| compound | method | remark | hole barrier from ZrNBr into BN [eV] |
|---|---|---|---|
| BN/ZrNBr bilayer | r²SCAN+rVV10 with HSE06 band edges | this method failed a lab check: barrier for holes | -0.320 |